{"formula": "sinoite (Si2N2O)", "case": "-1.2% (010) biaxial strain", "xc": "mBJ", "harmonic average of the effective mass of holes over crystal directions [m₀]": 3.175}